DFT results

compound, case, theory, remark, result
reaction Mo((CH3)3CN)2(N(CH3)2)2* → Mo((CH3)3CN)(N(CH3)2)2* + (CH3)3CN* on Mo(321) precovered with 1.8 (CH3)3CN per nm², supercell area of 1.67 nm², RPBE//rev-vdW-DF2, "it may split as it lands; the reactant is unbound in this method, so this means little", "ETS − EIS, with the adsorbed reactant as initial state 1.43 eV"
reaction Rh(C2H4)2(Cp)* → Rh(C2H4)(Cp)* + C2H4* on Rh(111) precovered with 7.6 CO per nm², supercell area of 1.57 nm², rev-vdW-DF2, this method missed its lab check on clean surfaces' barriers, "ETS − EIS, with the adsorbed reactant as initial state 2.27 eV; coverage-induced shift of the transition-state energy from its clean-surface value, both relative to the gas phase -0.06 eV"
the reaction HCHO* → CH2* + O* on Ru(0001) precovered with 9.8 CO per nm², 1.02 nm² cell, r²SCAN+rVV10//rev-vdW-DF2, the same calculation in rev-vdW-DF2 missed its lab check on clean surfaces' barriers, "ETS − EIS, with the adsorbed reactant as initial state 1.01 eV; ETS − E(separately adsorbed products) 1.84 eV; coverage-induced shift of the transition-state energy from its clean-surface value, both relative to the gas phase 0.44 eV"
decomposition of adsorbed Hf(NH3)Cl to adsorbed HfCl and adsorbed NH3 on Hf/N-terminated HfN(100), -, RPBE//rev-vdW-DF2, the saddle is mainly another motion than the bond's breaking, "ETS − EIS, with the adsorbed reactant as initial state 0.48 eV"
splitting of surface-bound CH3CH(CH3)OH into surface-bound CH3CH(CH2)OH and one hydrogen adatom on iridium (111) precovered with methylcyclopentadienyl at an areal density of 1.9 nm⁻², supercell area of 1.61 nm², RPBE//rev-vdW-DF2, "the reactant is unbound in this method, so this means little", "ETS − EIS, with the adsorbed reactant as initial state 1.42 eV"
SiCl2OCH3* scission to SiClOCH3* + Cl* on Si-terminated ZrSi2 (021) (axis convention c < a < b), -, r²SCAN+rVV10//rev-vdW-DF2, the same calculation in rev-vdW-DF2 missed its lab check, "ETS − EIS, with the adsorbed reactant as initial state 1.03 eV"
NH3* → NH2* + H* over the clean Al-terminated D023-ZrAl3(110) surface, -, RPBE//rev-vdW-DF2, -, "ETS − EIS, with the adsorbed reactant as initial state 1.10 eV; saddle-point energy with respect to the gaseous reactant 0.49 eV"
the reaction NiCp(NO)* → Ni(Cp)* + NO* on Al/Ni-terminated NiAl(110) precovered with 2.1 CH3CH(CH2)CH3 per nm², 0.94 nm² cell, optB88-vdW//rev-vdW-DF2, the same calculation in rev-vdW-DF2 missed its lab check on clean surfaces' barriers, "ETS − EIS, with the adsorbed reactant as initial state 0.80 eV; saddle-point energy with respect to the gaseous reactant -1.67 eV; coverage-induced shift of the transition-state energy from its clean-surface value, both relative to the gas phase -0.05 eV"
reaction Hacac* → acac* + H* on Al/Cu-terminated θ-CuAl2(101), "Hacac: acetylacetone (enol), acac: acetylacetonate", rev-vdW-DF2, this method missed its lab check, "ETS − EIS, with the adsorbed reactant as initial state 0.36 eV; saddle-point energy with respect to the gaseous reactant -0.86 eV"
formation of Rh(CO)2* and Cl* from RhCl(CO)2* on the Al/Rh-terminated RhAl(110) slab at an initial coverage of 15.8 Rh* per nm², supercell area of 1.01 nm², rev-vdW-DF2, this method missed its lab check on clean surfaces' barriers; the surface itself rearranges, "ETS − EIS, with the adsorbed reactant as initial state 0.04 eV"
reaction Ni(tmeda)Cl2* → Ni(tmeda)Cl* + Cl* on Ni/Si-terminated NiSi(111) precovered with 5.2 CH3 per nm², "1.54 nm² cell, tmeda: tetramethylethylenediamine", rev-vdW-DF2, this method missed its lab check on clean surfaces' barriers; DFT didn't follow the whole path, "ETS − EIS, with the adsorbed reactant as initial state 1.00 eV; saddle-point energy with respect to the gaseous reactant 0.39 eV"
the reaction AlI3* → AlI2* + I* on Al/Sc-terminated Al3Sc(111) precovered with 3.0 (Cp) per nm², 2.03 nm² cell, r²SCAN+rVV10//rev-vdW-DF2, the same calculation in rev-vdW-DF2 missed its lab check on clean surfaces' barriers; an adsorbed state may be short-lived; may include a further rebuilding of the surface, "ETS − EIS, with the adsorbed reactant as initial state 0.57 eV"